With non-SCC DFTB (tight binding), we obtain for w-boron nitride [P6_3mc] a conduction-band effective mass of 0.74 m0.

Calculations on L10 CuAu with DFT-PBEsol yield a min. optical phonon freq. at Γ (imag. as negative) of 156.2 cm⁻¹.

Calculations on B2AsBi [P-4m2] with DFT-PBE yield a cell volume per atom of 17.2 A^3/atom.

Calculations on AlCoRhHf [P4mm] with MACE-MPA-0 (machine-learned potential) yield a min. optical phonon freq. at Γ (imag. as negative) of 114.3 cm⁻¹.